| Compound | System | Functional | Remark | Result |
|---|---|---|---|---|
| all-amorphous Al<sub>2</sub>O<sub>3</sub>-on-InGaZnO<sub>4</sub> stack | Al atom (bonded to 5 O at 1.72 to 1.95 Å; 2.5 Å from the defect's centre; 3.3 Å into the amorphous Al2O3 from the interface) at an O vacancy with added S (charge +4; 5.3 Å into the amorphous Al2O3 from the interface) in a stack | HSE06 ΔSCF | atoms' shifts narrowly missed their lab check; one small model of the interface; includes a wider rearrangement of the stack; atoms move off their sites; the frozen core made Al's shifts 12% off in test molecules | Al 2p chemical shift relative to the same atom in the absence of the defect 2.02 eV |
| gas-phase dissociative ionization e⁻ + Hf(NMe2)3(OSiH3) → Hf(NMe2)3 + SiH3O⁺ (rearranged) + 2 e⁻ | - | r2SCAN-D4//ωB97X-D3(BJ) | not checked against measurements | thermochemical onset at 0 K 12.35 eV |
| the reaction SiH3CH3* → SiH2CH3* + H* on Si-terminated C54-TiSi2(111) precovered with 10.3 CH3 per nm² | 1.36 nm² cell | harmonic transition-state theory on RPBE//rev-vdW-DF2 | the layer has a lower arrangement that the search missed; the barrier may be too high, as the path starts above the reactants' lowest state; the surface itself rearranges; counts from the reactant's rearranged layer; may include a further rebuilding of the surface | log10(reaction probability per collision from the gas) at 300 °C, site blocking by the layer ignored -34.1 |
| H at an interstitial site in amorphous In-Si-Zn oxide (In:Si:Zn = 3:1:2 at. ratio) | structure 6, 145 atoms per cell | HISS | a learned potential made the glass; the activation energy is too high, to judge by measurements on In-Ga-Zn oxides | long-range E<sub>m</sub> from the lowest-energy site in the +1 charge state 1.29 eV |
| saddle-point configuration for an inward Cl hop at the (Co,Si)-terminated CoSi<sub>2</sub>(110) surface | 1.2 × 10¹⁴ Cl atoms/cm², between the preferred subsurface site in the top 2.15 Å and the preferred site 2.15–4.3 Å deep | rev-vdW-DF2 | the saddle leads to a state with a displaced host atom | Cl height above the topmost atoms of the clean surface -2.29 angstrom; d<sub>min</sub>(Cl–Co) 2.06 angstrom; d<sub>min</sub>(Cl–Si) 2.15 angstrom; Bader charge on Cl -0.91 e |
| Si(100)-(2×1):I with one I on each dimer atom | etch step (*Si)2(*SiI)SiI + Br(g) → (*Si)2SiIBr + *SiI• (Br• breaking the Si-Si dimer bond), 1.18 nm² slab cell | transition-state theory on HSE06-D3(BJ)//r2SCAN+rVV10 with a ωB97M-V cluster correction | r2SCAN+rVV10 missed its lab check on barriers; includes the strain of a crowded layer; semilocal DFT tends to lower or remove radicals' barriers | log10 of the rate constant (s⁻¹) from the adsorbed state at 25 °C -2.9; log10 of the rate constant (s⁻¹) from the adsorbed state at 250 °C 3.4; log10 of the rate constant (s⁻¹) from the adsorbed state at 600 °C 6.8 |
| near-interface N_O plus F in an a-SiO<sub>2</sub>/a-InGaZnO<sub>4</sub> stack | distance from interface 1 into the amorphous InGaZnO<sub>4</sub>: 6.5 Å | r2SCAN | one site in one model; its depth differs with its charge; not checked against measurements | F binding energy at fixed charge state q = -1 (free-atom reference, positive = bound) 3.04 eV; energy required to remove the F atom to a free atom, with the Fermi level at the CBM of amorphous InGaZnO<sub>4</sub> 3.81 eV |
| monolayer PtSe<sub>2</sub> supported by a polar CuBiP<sub>2</sub>S<sub>6</sub> monolayer | √3×√3 on 1×1, 30° twist, polar layer lattice-matched by strain, its polarization P directed toward PtSe<sub>2</sub>, contact at its Cu-side surface | rev-vdW-DF2 | not checked against measurements | PtSe<sub>2</sub> CBM referenced to the vacuum level on the polar-layer side -4.855 eV |